Zr6SiSb2 (space group P-62m) by r2SCAN -> calculated VBM–CBM gap 0.00 eV
WMoIr3Co3 (space group P-6m2) by r2SCAN -> DOS within ~0.4 eV of EF 0.571 states/eV per atom, near-EF spin polarization -4.92 %, largest single-site spin moment (m_max) 1.438 μB
ZrWCoSi2(100) slab (space group I-4m2), 7.5 Å thick layer by PBEsol -> mean distance to the closest neighbouring atom 2.440 Å, film thickness (nucleus to nucleus) 6.102 Å, minimum distance between any two atoms 2.307 Å
ordered Ge0.25Si0.75 (space group P3m1), neutral V_Ge (site 2 of 2), Ge-rich limit, 32-atom supercell by OFR2 -> ΔEf 3.30 eV
Zr4GaC2 (space group Cmcm), Hf substituting for Zr (4-fold site), 1 in 24 by r2SCAN -> cell parameter a 3.421 Å, unit cell dimension b 11.35 Å, unit-cell edge length c 11.87 Å, ⟨d⟩ from the doped site to its 4 NNs 2.391 Å, relative variation of the volume per atom -0.225 %
MoSTe (space group Imm2), ultrathin sheet, 1L nanosheet by optB88-vdW -> EA 4.13 eV
Ti3Ta4NbC4 (space group P3m1) by HSE06 -> DOS within ~0.4 eV of EF 0.444 states/eV per atom
Hf2MoZn2 (space group Cmmm) by r2SCAN -> cell parameter a 3.658 Å, unit cell dimension b 14.37 Å, unit-cell edge length c 3.369 Å